{"formula": "1st intermediate of aq. Ge-O cleavage by H3PO4 (Ge(OH)3-OGe(OH)3, cluster model for GeO2)", "case": "4 further explicit waters, etchant at 1 mol/L, associative path; at this point: adduct", "xc": "ωB97M-V/SMD//B3LYP-D4", "Wiberg index of the scissile Ge–O bond to the leaving group": 0.66, "IAO charge on the central Ge atom [e]": 1.74, "IAO charge on the leaving O [e]": -0.91}
{"formula": "the first transition state in the aqueous cleavage of the Ge-O bond of Ge(OH)3-OGe(OH)3 (a cluster model of GeO2) by F⁻", "case": "6 further explicit waters, etchant at 1 mol/L, associative path; at this point: Ge-F forms", "xc": "ωB97M-V/SMD//B3LYP-D4", "Wiberg index of the scissile Ge–O bond to the leaving group": 0.69, "IAO charge on the central Ge atom [e]": 1.74, "IAO charge on the leaving O [e]": -0.92, "Ge-F Wiberg bond order (forming bond)": 0.16}
{"formula": "second transition state in the aqueous cleavage of the Ge-O bond of Ge(OH)3-OSiH3 (a cluster model of SiGe's oxide) by F⁻", "case": "4 further explicit waters, etchant at 1 mol/L, associative path; at this point: Ge-O breaks", "xc": "ωB97M-V/SMD//B3LYP-D4", "Wiberg index of the scissile Ge–O bond to the leaving group": 0.10, "IAO charge on the central Ge atom [e]": 1.80, "IAO charge on the leaving O [e]": -1.04}
{"formula": "transition state in the aqueous cleavage of the Ge-O bond of Ge(SiH3)3-OH (a cluster model of SiGe) by H3PO4", "case": "3 further explicit waters, etchant at 1 mol/L, direct path with no adduct; at this point: Ge-O forms, Ge-O breaks and 2 H transfers", "xc": "ωB97M-V/SMD//B3LYP-D4", "Wiberg index of the scissile Ge–O bond to the leaving group": 0.61, "IAO charge on the central Ge atom [e]": 0.30, "IAO charge on the leaving O [e]": -0.84, "Ge-O Wiberg bond order (forming bond)": 0.10}
{"formula": "the first intermediate in the aqueous cleavage of the Ge-O bond of Ge(OH)F2-OSiH3 (a cluster model of SiGe's oxide) by F⁻", "case": "3 further explicit waters, etchant at 1 mol/L, associative path; at this point: adduct", "xc": "ωB97M-V/SMD//B3LYP-D4", "Wiberg index of the scissile Ge–O bond to the leaving group": 0.70, "IAO charge on the central Ge atom [e]": 1.82, "IAO charge on the leaving O [e]": -0.99}